{"compound": "amorphous InGaZnO_x (In/Ga/Zn molar ratio 1/3/6)", "system": "Zn atom (bonded to 4 O; to 5 O without the defect; 3.29 Å from the defect) at an O vacancy (charge +2; the missing O was bonded to 1 Ga and 3 Zn; nearest metals Ga at 2.1 Å, Zn at 2.4 Å, Zn at 2.4 Å, Zn at 2.6 Å and Zn at 2.9 Å)", "method": "DFT (r2SCAN)", "remark": "not checked against measurements; a learned potential made the glass; includes a lasting rearrangement of the glass; without the cell's charged background, about 0.2 eV higher per unit of positive charge; with the core hole its sign may differ", "initial-state Zn 1s core-level shift (CLS) from the mean Zn binding energy in the defect-free film [eV]": 0.15, "initial-state chemical shift of the Zn 1s XPS binding energy from the same atom's defect-free value [eV]": 0.13}
{"compound": "low-density non-crystalline InGaZnO4 (mass density 4.75 g/cm³)", "system": "Zn atom (with a share of the trapped electrons; neighbours O at 1.92 and 2.02 Å; nearest metal Zn at 2.32 Å; 4.16 Å from the defect) at interstitial H (charge -1; as a hydroxyl; nearest metals Zn at 2.4 Å, Zn at 2.4 Å, Zn at 2.5 Å, Zn at 2.5 Å and Ga at 2.6 Å)", "method": "DFT (r2SCAN)", "remark": "not checked against measurements; a learned potential made the glass; it may ionize in a larger cell; metals trap two of the electrons, and in HSE06 such forms are almost never as stable as charge +1; without the cell's charged background, about 0.2 eV higher per unit of positive charge; with the core hole its sign may differ", "initial-state Zn 1s core-level shift (CLS) from the mean Zn binding energy in the defect-free film [eV]": 0.42, "initial-state chemical shift of the Zn 1s XPS binding energy from the same atom's defect-free value [eV]": -0.32}
{"compound": "amorphous InGaZnO_x (In/Ga/Zn molar ratio 1/3/2)", "system": "Zn atom (bonded to 5 O; 3.18 Å from the defect) at interstitial H (charge -1; as H on metal; nearest metals In at 1.8 Å, Zn at 2.0 Å, In at 2.8 Å, Ga at 2.9 Å and Zn at 3.2 Å)", "method": "DFT (r2SCAN)", "remark": "not checked against measurements; a learned potential made the glass; usually not the lowest form at this charge; without the cell's charged background, about 0.2 eV higher per unit of positive charge; with the core hole its sign may differ", "initial-state Zn 1s core-level shift (CLS) from the mean Zn binding energy in the defect-free film [eV]": -0.51, "initial-state chemical shift of the Zn 1s XPS binding energy from the same atom's defect-free value [eV]": 0.13}
{"compound": "amorphous InGaZnO_x (In/Ga/Zn molar ratio 2/1/1)", "system": "Zn atom (bonded to 4 O; 3.66 Å from the defect) at an O vacancy holding two H (charge +2; as one H on metal and a hydroxyl; the missing O was bonded to 2 Ga and 1 Zn; nearest metals Ga at 1.8 Å, Ga at 1.9 Å, Zn at 2.1 Å, Ga at 2.5 Å and Ga at 3.7 Å)", "method": "DFT (r2SCAN)", "remark": "not checked against measurements; a learned potential made the glass; without the cell's charged background, about 0.2 eV higher per unit of positive charge; with the core hole its sign may differ", "initial-state Zn 1s core-level shift (CLS) from the mean Zn binding energy in the defect-free film [eV]": -0.24, "initial-state chemical shift of the Zn 1s XPS binding energy from the same atom's defect-free value [eV]": -0.01}
{"compound": "amorphous InGaZnO_x (In/Ga/Zn molar ratio 2/2/1)", "system": "Zn atom (bonded to 4 O; 3.65 Å from the defect) at interstitial H (charge +1; as a hydroxyl; nearest metals In at 2.3 Å, In at 2.6 Å, In at 2.7 Å, In at 2.7 Å and Ga at 3.0 Å)", "method": "DFT (r2SCAN)", "remark": "not checked against measurements; a learned potential made the glass; includes a lasting rearrangement of the glass; without the cell's charged background, about 0.2 eV higher per unit of positive charge; with the core hole its sign may differ", "initial-state Zn 1s core-level shift (CLS) from the mean Zn binding energy in the defect-free film [eV]": 0.35, "initial-state chemical shift of the Zn 1s XPS binding energy from the same atom's defect-free value [eV]": -0.03}
{"compound": "amorphous InGaZnO_x (In/Ga/Zn molar ratio 3/1/1)", "system": "Zn atom (bonded to 4 O; 2.89 Å from the defect) at an O vacancy (charge +2; the missing O was bonded to 2 In and 1 Zn; nearest metals In at 2.6 Å, In at 2.6 Å, Zn at 2.9 Å, Ga at 3.1 Å and In at 3.5 Å)", "method": "DFT (r2SCAN)", "remark": "not checked against measurements; a learned potential made the glass; includes a lasting rearrangement of the glass; without the cell's charged background, about 0.2 eV higher per unit of positive charge; with the core hole its sign may differ", "initial-state Zn 1s core-level shift (CLS) from the mean Zn binding energy in the defect-free film [eV]": 0.02, "initial-state chemical shift of the Zn 1s XPS binding energy from the same atom's defect-free value [eV]": -0.01}
{"compound": "amorphous InGaZnO_x (In/Ga/Zn molar ratio 5/1/6)", "system": "Zn atom (bonded to 4 O; 3.81 Å from the defect) at an O vacancy (charge +2; the missing O was bonded to 4 In; nearest metals In at 1.7 Å, In at 2.1 Å, In at 2.3 Å, In at 2.5 Å and Zn at 3.2 Å)", "method": "DFT (r2SCAN)", "remark": "not checked against measurements; a learned potential made the glass; includes a lasting rearrangement of the glass; without the cell's charged background, about 0.2 eV higher per unit of positive charge; with the core hole its sign may differ", "initial-state Zn 1s core-level shift (CLS) from the mean Zn binding energy in the defect-free film [eV]": 0.08, "initial-state chemical shift of the Zn 1s XPS binding energy from the same atom's defect-free value [eV]": 0.11}
{"compound": "amorphous InGaZnO_x (In/Ga/Zn molar ratio 4/2/3)", "system": "Zn atom (bonded to 4 O; 3.20 Å from the defect) at an O vacancy (charge 0; the missing O was bonded to 1 In and 2 Ga; nearest metals Ga at 1.5 Å, In at 1.7 Å, Ga at 2.9 Å, In at 3.0 Å and Zn at 3.2 Å)", "method": "DFT (r2SCAN)", "remark": "not checked against measurements; a learned potential made the glass; with the core hole its sign may differ", "initial-state Zn 1s core-level shift (CLS) from the mean Zn binding energy in the defect-free film [eV]": -0.30, "initial-state chemical shift of the Zn 1s XPS binding energy from the same atom's defect-free value [eV]": 0.07}
{"compound": "amorphous indium-zinc oxide (1:1 In:Zn)", "system": "Zn atom (bonded to 4 O; 3.92 Å from the defect) at interstitial H (charge -1; as a hydroxyl; nearest metals In at 2.3 Å, In at 2.7 Å, Zn at 2.8 Å, In at 2.8 Å and Zn at 3.0 Å)", "method": "DFT (r2SCAN)", "remark": "not checked against measurements; a learned potential made the glass; it may ionize in a larger cell; metals trap two of the electrons, and in HSE06 such forms are almost never as stable as charge +1; includes a lasting rearrangement of the glass; without the cell's charged background, about 0.2 eV higher per unit of positive charge; with the core hole its sign may differ", "initial-state Zn 1s core-level shift (CLS) from the mean Zn binding energy in the defect-free film [eV]": 0.41, "initial-state chemical shift of the Zn 1s XPS binding energy from the same atom's defect-free value [eV]": 0.07}
{"compound": "amorphous InGaZnO_x (In/Ga/Zn molar ratio 3/1/2)", "system": "Zn atom (bonded to 4 O; 2.47 Å from the defect) at interstitial H (charge +1; as a hydroxyl; nearest metals Zn at 2.3 Å, Zn at 2.5 Å, Zn at 2.5 Å, In at 2.6 Å and In at 2.7 Å)", "method": "DFT (r2SCAN)", "remark": "not checked against measurements; a learned potential made the glass; without the cell's charged background, about 0.2 eV higher per unit of positive charge; with the core hole its sign may differ", "initial-state Zn 1s core-level shift (CLS) from the mean Zn binding energy in the defect-free film [eV]": -0.18, "initial-state chemical shift of the Zn 1s XPS binding energy from the same atom's defect-free value [eV]": 0.08}
{"compound": "amorphous InGaZnO_x (In/Ga/Zn molar ratio 1/1/2)", "system": "Zn atom (bonded to 4 O; 2.83 Å from the defect) at interstitial H (charge +1; as a hydroxyl; nearest metals Ga at 2.4 Å, Zn at 2.6 Å, Zn at 2.8 Å, Ga at 2.8 Å and In at 3.0 Å)", "method": "DFT (r2SCAN)", "remark": "not checked against measurements; a learned potential made the glass; without the cell's charged background, about 0.2 eV higher per unit of positive charge; with the core hole its sign may differ", "initial-state Zn 1s core-level shift (CLS) from the mean Zn binding energy in the defect-free film [eV]": -0.01, "initial-state chemical shift of the Zn 1s XPS binding energy from the same atom's defect-free value [eV]": 0.08}
{"compound": "amorphous InGaZnO_x (In/Ga/Zn molar ratio 1/1/4)", "system": "Zn atom (bonded to 4 O; 2.55 Å from the defect) at interstitial H (charge +1; as a hydroxyl; nearest metals Zn at 2.3 Å, Ga at 2.5 Å, Zn at 2.5 Å, In at 2.6 Å and Zn at 2.9 Å)", "method": "DFT (r2SCAN)", "remark": "not checked against measurements; a learned potential made the glass; includes a lasting rearrangement of the glass; without the cell's charged background, about 0.2 eV higher per unit of positive charge; with the core hole its sign may differ", "initial-state Zn 1s core-level shift (CLS) from the mean Zn binding energy in the defect-free film [eV]": -0.18, "initial-state chemical shift of the Zn 1s XPS binding energy from the same atom's defect-free value [eV]": 0.19}
{"compound": "amorphous InGaZnO_x (In/Ga/Zn molar ratio 2/3/1)", "system": "Zn atom (bonded to 4 O; 3.10 Å from the defect) at an O vacancy holding two H (charge 0; as two H on metals; the missing O was bonded to 1 In and 2 Ga; nearest metals Ga at 1.8 Å, In at 2.1 Å, Ga at 2.5 Å, Zn at 3.3 Å and Ga at 3.4 Å)", "method": "DFT (r2SCAN)", "remark": "not checked against measurements; a learned potential made the glass; with the core hole its sign may differ", "initial-state Zn 1s core-level shift (CLS) from the mean Zn binding energy in the defect-free film [eV]": -0.12, "initial-state chemical shift of the Zn 1s XPS binding energy from the same atom's defect-free value [eV]": -0.03}
{"compound": "amorphous InGaZnO_x (In/Ga/Zn molar ratio 5/1/3)", "system": "Zn atom (bonded to 4 O; 3.39 Å from the defect) at an O vacancy (charge 0; the missing O was bonded to 1 Ga and 2 Zn; nearest metals Ga at 1.6 Å, Zn at 1.7 Å, Zn at 1.7 Å, Zn at 3.0 Å and Zn at 3.2 Å)", "method": "DFT (r2SCAN)", "remark": "not checked against measurements; a learned potential made the glass; with the core hole its sign may differ", "initial-state Zn 1s core-level shift (CLS) from the mean Zn binding energy in the defect-free film [eV]": 0.12, "initial-state chemical shift of the Zn 1s XPS binding energy from the same atom's defect-free value [eV]": -0.07}
{"compound": "amorphous indium-zinc oxide (2:1 In:Zn)", "system": "Zn atom (with a share of the trapped electrons; neighbours O at 2.02, 2.04 and 2.11 Å; nearest metal In at 2.65 Å; 3.28 Å from the defect) at interstitial H (charge -1; as a hydroxyl; nearest metals In at 2.5 Å, Zn at 2.6 Å, In at 2.7 Å, In at 2.9 Å and In at 2.9 Å)", "method": "DFT (r2SCAN)", "remark": "not checked against measurements; a learned potential made the glass; it may ionize in a larger cell; metals trap two of the electrons, and in HSE06 such forms are almost never as stable as charge +1; includes a lasting rearrangement of the glass; without the cell's charged background, about 0.2 eV higher per unit of positive charge; with the core hole its sign may differ", "initial-state Zn 1s core-level shift (CLS) from the mean Zn binding energy in the defect-free film [eV]": 0.84, "initial-state chemical shift of the Zn 1s XPS binding energy from the same atom's defect-free value [eV]": 0.72}
{"compound": "amorphous indium-zinc oxide (1:5 In:Zn)", "system": "Zn atom (bonded to 4 O; 3.66 Å from the defect) at an O vacancy holding one H (charge +1; as H on metal; the missing O was bonded to 4 Zn; nearest metals Zn at 2.0 Å, Zn at 2.1 Å, Zn at 2.2 Å, Zn at 2.6 Å and Zn at 3.6 Å)", "method": "DFT (r2SCAN)", "remark": "not checked against measurements; a learned potential made the glass; includes a lasting rearrangement of the glass; without the cell's charged background, about 0.2 eV higher per unit of positive charge; with the core hole its sign may differ", "initial-state Zn 1s core-level shift (CLS) from the mean Zn binding energy in the defect-free film [eV]": 0.00, "initial-state chemical shift of the Zn 1s XPS binding energy from the same atom's defect-free value [eV]": 0.12}